Computed values

Within DD-PBE0 on HSE06 geometries, a gallium substitutional on phosphorus (GaP) in zincblende InP (charge -1, spin 1/2, about C1 symmetry, nucleus: In with 1 Ga at 2.52 Å and 3 P at 2.58 to 2.59 Å, 2.52 Å from the atom with the most spin) is found to have a local spin population from Voronoi analysis of 0.004 electrons.
Within PBEsol on HSE06 geometries, Mn on Si's site in 3C-SiC [F-43m] (3C polytype, charge +1, spin 1, about Td symmetry, nucleus: Si with 4 C at 1.88 to 1.89 Å, 4.36 Å from the atom with the most spin, mean of 6 alike) (remark: may be spin-contaminated) is found to have a local spin population from Voronoi analysis of 0.000 electrons.
Pt on Si's site next to S on Si's site in diamond cubic Si [Fd-3m] (charge -1, spin 1/2, about Cs symmetry, nucleus: Si with 4 Si at 2.36 to 2.39 Å, 4.03 Å from the atom with the most spin, mean of 2 alike) was studied in r2SCAN on HSE06 geometries (remark: this charge is never the stable one), where its local spin population from Voronoi analysis equals 0.018 electrons.
A zinc substitutional on tin (ZnSn) in cassiterite (SnO₂) (charge -1, spin 1/2, about Cs symmetry, nucleus: Sn with 6 O at 2.01 to 2.08 Å, 4.69 Å from the atom with the most spin) was studied in HSE06, where its local spin population from Voronoi analysis equals 0.000 electrons.
A carbon substitutional on nitrogen complexed with a phosphorus substitutional on silicon (CN–PSi) in sinoite (Si₂N₂O) (charge +1, spin 1/2, about C1 symmetry, nucleus: Si with 1 O at 1.62 Å, 2 N at 1.71 to 1.72 Å and 1 C at 1.83 Å, 1.83 Å from the atom with the most spin, mean of 2 alike) was studied in DD-PBE0 on HSE06 geometries, where its local spin population from Voronoi analysis equals 0.007 electrons.
Within DD-PBE0 on HSE06 geometries, Al on Y's site in cubic Y2O3 [Ia-3] (charge +1, spin 1/2, on the Y site with 6 O at a mean 2.28 Å, about C1 symmetry, nucleus: Y with 6 O at 2.23 to 2.39 Å, 2.23 Å from the atom with the most spin) is found to have a local spin population from Voronoi analysis of -0.014 electrons.
Within r2SCAN on HSE06 geometries, a cobalt substitutional on zirconium (CoZr) in monoclinic ZrO₂ [P2₁/c, No. 14] (charge -2, spin 3/2, about C1 symmetry, nucleus: Zr with 7 O at 1.97 to 2.34 Å, 3.85 Å from the atom with the most spin) is found to have a local spin population from Voronoi analysis of 0.006 electrons.
O on P's site next to a vacancy of Ga in zinc-blende GaP [F-43m] (charge -1, spin 1/2, about C1 symmetry, nucleus: P with 4 Ga at 2.36 to 2.41 Å, 7.44 Å from the atom with the most spin) was studied in r2SCAN on HSE06 geometries, where its local spin population from Voronoi analysis equals 0.035 electrons.
A fluorine substitutional on oxygen complexed with a lutetium substitutional on hafnium (FO–LuHf) in monoclinic HfO₂ [P2₁/c, No. 14] (charge +1, spin 1/2, on the O site with 3 Hf at a mean 2.08 Å, about C1 symmetry, nucleus: F with 2 Hf at 2.11 to 2.27 Å and 1 Lu at 2.22 Å, part of the defect, 2.8 Å from the atom with the most spin) was studied in HSE06, where its local spin population from Voronoi analysis equals 0.001 electrons and its p contribution to the site's PAW-sphere spin magnetisation equals 0.001 electrons.
Within DD-PBE0 on HSE06 geometries, a cobalt substitutional on titanium (CoTi) in tetragonal SrTiO₃ [I4/mcm, No. 140] (charge -1, spin 2, about C1 symmetry, nucleus: Ti with 6 O at 1.87 to 2.04 Å, 3.88 Å from the atom with the most spin) (remark: the ground state is unsure; some of the distortion may be the host's own) is found to have a local spin population from Voronoi analysis of 0.013 electrons.
A rhenium substitutional on silicon (ReSi) in α-quartz SiO₂ (charge +1, spin 1, about C2 symmetry, nucleus: Si with 4 O at 1.60 to 1.66 Å, 3.21 Å from the atom with the most spin, mean of 2 alike) was studied in r2SCAN on HSE06 geometries, where its local spin population from Voronoi analysis equals 0.009 electrons.
An oxygen–silicon divacancy (VO–VSi) in ZrSiO₄ [I4₁/amd, No. 141] (charge -3, spin 1/2, about Cs symmetry, nucleus: Si with 4 O at 1.62 Å, 3.65 Å from the atom with the most spin) was studied in r2SCAN on HSE06 geometries, where its local spin population from Voronoi analysis equals 0.005 electrons.
Within r2SCAN on HSE06 geometries, a strontium substitutional on lanthanum complexed with an interstitial hydrogen atom (Sr_La–Hᵢ) in A-type La₂O₃ (charge -1, spin 1/2, about Cs symmetry, nucleus: La with 7 O at 2.35 to 2.74 Å, 4.84 Å from the atom with the most spin, mean of 2 alike) (remark: this charge is never the stable one) is found to have a local spin population from Voronoi analysis of 0.004 electrons.
Within r2SCAN on HSE06 geometries, Co on Ti's site in rutile TiO2 [P42/mnm] (charge +2, spin 3/2, about Cs symmetry, nucleus: Ti with 6 O at 1.82 to 2.17 Å, 2.17 Å from the atom with the most spin) (remark: a lower, rearranged state exists) is found to have a local spin population from Voronoi analysis of -0.029 electrons.
Within DD-PBE0 on HSE06 geometries, a manganese substitutional on gallium complexed with a gallium monovacancy (MnGa–VGa) in wurtzite GaN (charge -3, spin 2, about Cs symmetry, nucleus: Mn with 4 N at 1.83 to 2.07 Å, part of the defect and with the most spin) (remark: may be spin-contaminated) is found to have a local spin population from Voronoi analysis of 3.906 electrons.
A manganese substitutional on hafnium (MnHf) in HfSiO₄ [I4₁/amd, No. 141] (charge 0, spin 3/2, about C2v symmetry, nucleus: Hf with 8 O at 2.09 to 2.27 Å, 3.47 Å from the atom with the most spin, mean of 2 alike) was studied in HSE06, where its local spin population from Voronoi analysis equals 0.001 electrons.
Cl on O's site next to Y on Al's site in alpha-Al2O3 [R-3c] (charge +2, spin 1/2, about C1 symmetry, nucleus: Cl with 3 Al at 2.15 to 2.25 Å and 1 Y at 2.55 Å, part of the defect, 6.12 Å from the atom with the most spin) was studied in PBEsol on HSE06 geometries, where its local spin population from Voronoi analysis equals 0.007 electrons.
Within PBEsol on HSE06 geometries, a fluorine substitutional on oxygen complexed with an yttrium substitutional on zirconium (FO–YZr) in HfZrO₄ [Pc, No. 7] (polar orthorhombic phase, Hf and Zr in alternate (001) planes, charge +1, spin 1/2, on the O site with 1 Hf and 2 Zr at a mean 2.11 Å, about C1 symmetry, nucleus: Hf with 7 O at 2.09 to 2.24 Å, 2.12 Å from the atom with the most spin) (remark: a lower, rearranged state exists) is found to have a local spin population from Voronoi analysis of -0.008 electrons.
A calcium substitutional on aluminum complexed with a titanium substitutional on aluminum (CaAl–TiAl) in wurtzite AlN (charge +1, spin 1/2, about C1 symmetry, nucleus: Ti with 4 N at 1.85 to 1.93 Å, part of the defect, 4.76 Å from the atom with the most spin) was studied in DD-PBE0 on HSE06 geometries, where its local spin population from Voronoi analysis equals 0.000 electrons.
Within PBEsol on HSE06 geometries, a titanium substitutional on magnesium complexed with an oxygen monovacancy (TiMg–VO) in rocksalt MgO (charge 0, spin 1, about C4v symmetry, nucleus: Ti with 5 O at 2.14 to 2.27 Å, part of the defect and with the most spin) is found to have a local spin population from Voronoi analysis of 1.551 electrons.
Within HSE06, an interstitial cobalt atom (Coᵢ) in zincblende SiGe [F-43m, No. 216] (an ordered alloy, charge 0, spin 3/2, about Td symmetry, nucleus: Ge with 4 Si at 2.40 Å, 4.81 Å from the atom with the most spin, mean of 4 alike) is found to have a local spin population from Voronoi analysis of 0.001 electrons, a s-projected spin magnetization within the atom's PAW sphere of 0.002 electrons and a p contribution to the site's PAW-sphere spin magnetisation of -0.001 electrons.
Within HSE06, the arsenic–vacancy pair (AsGe–VGe) in diamond-cubic Ge [Fd-3m, No. 227] (at the measured lattice, charge 0, spin 1/2, about Cs symmetry, nucleus: Ge with 4 Ge at 2.45 to 2.46 Å, 4.18 Å from the atom with the most spin) (remark: probably depends on the cell's size; sensitive to the k-mesh) is found to have a local spin population from Voronoi analysis of 0.033 electrons, a s-projected spin magnetization within the atom's PAW sphere of 0.002 electrons, a p contribution to the site's PAW-sphere spin magnetisation of 0.019 electrons and a d-orbital spin population in the atom's PAW sphere of 0.001 electrons.
Within PBEsol on HSE06 geometries, a sulfur substitutional on arsenic complexed with a gallium monovacancy (SAs–VGa) in cubic GaAs (charge 0, spin 1, about Cs symmetry, nucleus: Ga with 4 As at 2.44 to 2.47 Å, 2.44 Å from the atom with the most spin, mean of 2 alike) (remark: the ground state is unsure) is found to have a local spin population from Voronoi analysis of 0.014 electrons.
Within HSE06, a hafnium substitutional on gallium complexed with an oxygen self-interstitial (Hf_Ga–Oᵢ) in beta-Ga₂O₃ (charge 0, spin 1/2, on the Ga site with 6 O at a mean 2.00 Å, about C1 symmetry, nucleus: Hf with 7 O at 2.04 to 2.22 Å, part of the defect, 2.08 Å from the atom with the most spin) (remark: this charge is never the stable one) is found to have a local spin population from Voronoi analysis of -0.013 electrons, a s-projected spin magnetization within the atom's PAW sphere of -0.001 electrons, a p contribution to the site's PAW-sphere spin magnetisation of -0.001 electrons and a d-orbital spin population in the atom's PAW sphere of -0.012 electrons.